- Na2HgSn (space group No. 63), temperature: 300, doping: 20: scattering in proportion to the density of states in r2SCAN with spin-orbit coupling thermopower at 300 K for electron doping of 10²⁰ cm⁻³ in the DOS scattering model -27 μV/K, thermoelectric power for 10²⁰ holes/cm³ at 300 K in the DOS scattering model -23 μV/K
- CdZnSnSb2Te (space group No. 156), temperature: 300, doping: 20: scattering in proportion to the density of states in r2SCAN thermopower at 300 K for electron doping of 10²⁰ cm⁻³ in the DOS scattering model -44 μV/K, thermoelectric power for 10²⁰ holes/cm³ at 300 K in the DOS scattering model -46 μV/K